Task: estimate the r²SCAN result for YTiSi [P4/nmm, tetragonal].
Answer: largest atomic moment 0.70 μB, magnetisation 0.09 T, size of the spin polarisation at Fermi level 31 % and lead of parallel spins over the best other order 38 meV per magnetic atom

Q: What does r²SCAN give for the (1 -1 1) PdAl$_{3}$F$_{12}$ surface [P-1, triclinic]?
A: The surface energy is 0.8 J/m².